SrLa5In4 (P4/mmm), (110) surface, 8.3 Å film | r2SCAN | average distance from each atom to its closest neighbor 3.396 Å | vertical distance between the film's topmost and bottommost nuclei 6.003 Å | minimum interatomic distance 3.148 Å
Pt6AuCu5 (0 1 0) surface (Immm, no. 71), film 10.9 angstroms in thickness | r2SCAN+SOC | density of states within about 0.2 eV of the Fermi energy 0.933 states/eV per atom
ordered Hf0.8Ti0.2S0.8Se1.2 (P3m1, no. 156), Se_i⁰, supercell of 45 atoms | r2SCAN+D3(BJ) | calculated energy of the lowest unoccupied state relative to the highest occupied state 0.195 eV | calculated max. energy gap near E_F 0.208 eV
thortveitite-type lutetium pyrosilicate, Se_Si, sublattice concentration 1/6 | r2SCAN | substitutional energy 8.14 eV
Cd3Zn3S2Se4 (Pm, no. 6), As_S (next to 2 Cd and 2 Zn), sublattice concentration 1/4 | r2SCAN | calculated max. energy gap near E_F 1.035 eV | calculated energy of the lowest unoccupied state relative to the highest occupied state 0.000 eV
ordered In0.25Al0.75P0.75Sb0.25 (Pm, no. 6) | MACE-MPA-0+D3(BJ) (machine-learned potential) | speed of sound (shear waves, polycrystal) 3.009 km/s | Debye temperature Θ_D from the average sound velocity 351.2 K
MgZn2SSe2 (P3m1, no. 156) | HSE06 | a-axis lattice constant 4.016 Å | lattice parameter c 9.886 Å | density 4.150 g/cm3 | average distance from each atom to its closest neighbor 2.448 Å | minimum interatomic distance 2.424 Å
CaCuPtGe2 (I-4m2, no. 119), Na_Ca, sublattice concentration 1/5 | optB88-vdW (remark: doubtful: it includes the strain energy of another functional's geometry) | substitutional energy 1.61 eV
ordered Zr0.75Ti0.25N (Cmmm, no. 65), V_N⁰ (next to 1 Ti and 5 Zr), pure-element reservoirs, 32-atom supercell | HSE06 (remark: doubtful: it includes the strain energy of another functional's geometry) | E_form 3.13 eV
Y2CF2, (11-20) surface slab, ca. 7 Å thick, in the ordered crystal's own setting | HSE06 | calculated band gap 1.82 eV
Sc3Ir2NiSn3 (P-62m), In substituting for Sn, 16.7% In | PBEsol | density of states within about 0.4 eV of the Fermi energy 0.418 states/eV per atom
Co3Pd (I4/mmm) | MACE-MPA-0 (machine-learned potential) | volume 12.2 Å³/atom
Sn5Ge3O8 (Pmm2) | rev-vdW-DF2 | volume 16.6 Å³/atom
Ti6CoCu5 (C2/m, no. 12) | LDA (remark: doubtful: it includes the strain energy of another functional's geometry) | E_f -0.10 eV/atom
Mg2AuAg (1 1 0) surface (Fm-3m, no. 225), film 13.8 angstroms in thickness | PBEsol | density of states within about 0.2 eV of the Fermi energy 0.337 states/eV per atom
W2MoAl3N6 (P3m1), neutral W vacancy (site 1 of 2), 48-atom cell | r2SCAN (remark: doubtful: the cells may differ in a second way, such as a distortion that only some of them made, so their differences needn't come from the stated change) | largest displacement magnitude among host-lattice atoms 0.363 Å
Fe3Pt6MnNi2 (C2/m) | rev-vdW-DF2 (remark: not the ground state) | density of states within about 0.4 eV of the Fermi energy 1.040 states/eV per atom | degree of spin polarisation around E_F -41.61 % | largest local magnetic moment (spin contribution) 3.457 Bohr magnetons
Au2Ag8In (0 0 1) surface (C2/m, no. 12), film 12.5 angstroms in thickness | HSE06 | work function φ 4.11 eV
C54 titanium disilicide (Fddd), potassium replacing titanium, dopant: K, 6.25% | HISS | density of states within about 0.4 eV of the Fermi energy 0.256 states/eV per atom
Mg2Pb5Se7 (P-1, no. 2), Au_Mg, sublattice concentration 1/4 | HSE06 | calculated max. energy gap near E_F 0.790 eV | calculated energy of the lowest unoccupied state relative to the highest occupied state 0.000 eV
ordered Sn0.2Si0.8C (Cm, no. 8), N_C (site 2 of 5), sublattice concentration 1/15 | PET-MAD-S 1.6 (machine-learned potential) | substitutional energy -1.05 eV
CdHg2S3 (I-4m2), (100) surface, 8.3 Å film | vdW-DF2 | E_vac − E_VBM 5.99 eV
Sr2NiGe2 (C2/m, no. 12) | PBEsol | density of states within about 0.4 eV of the Fermi energy 0.617 states/eV per atom
Al5PSb4 (R3m) | r2SCAN | a-axis lattice constant 4.272 Å | lattice parameter c 52.35 Å